Meep, on r2SCAN with the gap of HSE06 run on Ca2VO3 (space group P-3m1, trigonal) finished: wire-grid extinction ratio at 365 nm = 1.3 dB, wire-grid transmittance at 365 nm = 94 %
Meep, on r2SCAN run on CaIn2 (space group P6_3/mmc, hexagonal) finished: wire-grid extinction ratio at 365 nm = 29.2 dB, wire-grid transmittance at 365 nm = 70 %
Meep, on r2SCAN+U with the gap of HSE06 run on Ca2Fe7O11 (space group C2/m, monoclinic) finished: wire-grid extinction ratio at 365 nm = 6.8 dB, wire-grid transmittance at 365 nm = 84 %
Meep, on r2SCAN run on Nd2Rh2Pd4B (space group P4/mmm, tetragonal) finished: wire-grid extinction ratio at 365 nm = 33.8 dB, wire-grid transmittance at 365 nm = 65 %
Meep, on PBEsol run on SrAlSi (space group P-6m2, hexagonal), gap: HSE06, wavelength: 365, period: 100, width: 30, height: 150 finished: wire-grid extinction ratio at 365 nm = 36.0 dB, wire-grid transmittance at 365 nm = 64 %
Meep, on r2SCAN with the gap of HSE06 run on Tl2Pt2O7 (space group Fd-3m, cubic) finished: wire-grid extinction ratio at 365 nm = 11.1 dB, wire-grid transmittance at 365 nm = 79 %
Meep, on r2SCAN run on ordered ScMg0.5Zn1.5 (space group P4/mmm, tetragonal) finished: wire-grid extinction ratio at 365 nm = 26.1 dB, wire-grid transmittance at 365 nm = 66 %
Meep, on r2SCAN with the gap of HSE06 run on cubic boron arsenide (space group F-43m, cubic) finished: wire-grid extinction ratio at 365 nm = 0.3 dB, wire-grid transmittance at 365 nm = 96 %